Calculated properties

r²SCAN on HSE06 geometries predicts that Mg on Si's site next to interstitial H in beta-Si3N4 (P63/m) (charge 0, spin 1/2, about Cs symmetry, nucleus: N with 3 Si at 1.74 to 1.77 Å, 2.83 Å from the atom with the most spin, mean of 2 alike) (remark: in a test radical the isotropic part was over 25% off the all-electron value) has an isotropic ¹⁴N hyperfine coupling a of 8.26 MHz and an axial ¹⁴N hyperfine coupling b (A∥ = a + 2b) of 5.64 MHz.